Calculated properties

compound & space group & system & theory & result \\
\hline
BaTiNi2Sb2 & R3m & under uniaxial strain of +2% in the [0001] direction, other dimensions fixed & DFT-PBEsol & mean nearest-neighbour distance 2.567 Å; shortest center-to-vertex distance in the Ni coordination polyhedron 2.268 Å; distance from nickel to the furthest atom in its first coordination sphere 2.612 Å \\
olivine-type BeAl2O4 & - & shear strain of +3.38% between the [001] and [100] directions & DFT-PBE & mean nearest-neighbour distance 1.704 Å; shortest center-to-vertex distance in the O coordination polyhedron 1.576 Å; distance from oxygen to the furthest atom in its first coordination sphere 1.917 Å \\
Zr3Ge3N8 & R3 & in the unit cell of Zr3Si3N8 & DFT (r2SCAN) & mean nearest-neighbour distance 1.885 Å; average distance from the Ge site to its 4 nearest neighbors 1.853 Å \\
Zr2TiNiSi4 & Pm & -4.5% biaxial strain in the (100) plane, other dimensions held & DFT-PBE & mean nearest-neighbour distance 2.445 Å; shortest center-to-vertex distance in the Ni coordination polyhedron 2.345 Å; distance from nickel to the furthest atom in its first coordination sphere 2.412 Å \\
WS2 & - & two-dimensional crystal, ε_biax = +0.75% in plane & DFT (r2SCAN) & mean nearest-neighbour distance 2.415 Å; vertical distance between the top and bottom atoms 3.102 Å; shortest center-to-vertex distance in the W coordination polyhedron 2.415 Å; distance from tungsten to the furthest atom in its first coordination sphere 2.415 Å \\
Mg2SnSiN4 & I-4 & +2% equibiaxial strain in (001), other strain components zero & DFT-PBEsol & mean nearest-neighbour distance 1.907 Å; shortest center-to-vertex distance in the N coordination polyhedron 1.781 Å; distance from nitrogen to the furthest atom in its first coordination sphere 1.781 Å \\
Y2CdS4 & I-42d & in the unit cell of La2CdS4 & DFT-PBE & mean nearest-neighbour distance 2.629 Å; average distance from the Y site to its 6 nearest neighbors 2.797 Å \\
Ti2SiGe & C2/m & -3.6% equibiaxial strain in (001), other strain components zero & DFT-PBEsol & mean nearest-neighbour distance 2.523 Å; shortest center-to-vertex distance in the Si coordination polyhedron 2.513 Å; distance from silicon to the furthest atom in its first coordination sphere 3.023 Å \\